La3Bi5O8I8 in Cmm2 | r2SCAN+rVV10 | formation energy -1.8 eV per atom
W4O11 in P2/m | r2SCAN | formation energy -2.3 eV per atom; vs observed: W4O11 (phase not stated): formation enthalpy = -741 kcal/mol, or -2.14 eV/atom (298 K)
Ga4MoZr in C2/m | r2SCAN | formation energy -0.3 eV per atom
MnMoNbZr3Ge3 in P212121 | r2SCAN | formation energy -0.7 eV per atom